DFT results

GGA-PBEsol predicts that HfTiSi (space group Pnma) has a formation enthalpy of -0.8 eV atom⁻¹.
GGA-PBEsol predicts that Zr7TiCo2Ag6 (space group I4mm) has a formation enthalpy of -0.1 eV atom⁻¹.
SevenNet-0 (machine-learned potential) gives Pd5Cu2Sb (space group I4/mmm) (remark: doubtful: it relaxed to a cell whose proportions differ from the given one's by over 8%) a formation enthalpy of -0.2 eV atom⁻¹.
HSE predicts that Mg3Zn2CdSe3Te3 (space group Cm) has a formation enthalpy of -1.0 eV atom⁻¹.
GGA-PBEsol predicts that LaScCu4 (space group P6/mmm) has a formation enthalpy of -0.2 eV atom⁻¹.
GGA-PBEsol gives orthorhombic perovskite ScVO3 a formation enthalpy of -2.9 eV atom⁻¹.
r²SCAN gives Ca3RhSn3 (space group C2/m) a formation enthalpy of -0.7 eV atom⁻¹.
GGA-PBEsol gives IrSn2Pb2 (space group Pnc2) a formation enthalpy of -0.1 eV atom⁻¹.
PBEsol+D3(BJ) predicts that Si4C3Ge (space group Pmc21) (remark: doubtful: it includes the strain energy of another functional's geometry) has a formation enthalpy of 0.0 eV atom⁻¹.
HSE predicts that Mg2Cd2ZnS3Se2 (space group Cm) has a formation enthalpy of -1.1 eV atom⁻¹.
PET-OMat-S (machine-learned potential) gives Rb3KZn2SnPb (space group Pm) a formation enthalpy of -0.1 eV atom⁻¹.
SevenNet-l3i5+D3(BJ) (machine-learned potential) predicts that delta-strontium metasilicate has a formation enthalpy of -3.1 eV atom⁻¹. Experiment gives SrSiO3 (C2/c) a formation enthalpy of -371.2 kcal/mol, or -3.219 eV/atom (single crystal, 298 K).
MACE-MPA-0 (machine-learned potential) predicts that WMo2Al8 (space group C2/m) has a formation enthalpy of -0.3 eV atom⁻¹.
GGA-PBEsol gives TaNb3Ir8 (space group P1) a formation enthalpy of -0.5 eV atom⁻¹.
HSE predicts that Au4AgSn (space group C2/m) (remark: doubtful: it includes the strain energy of another functional's geometry) has a formation enthalpy of -0.1 eV atom⁻¹.
SevenNet-l3i5 (machine-learned potential) gives La6GaSb2 (space group P-62m) a formation enthalpy of -0.8 eV atom⁻¹.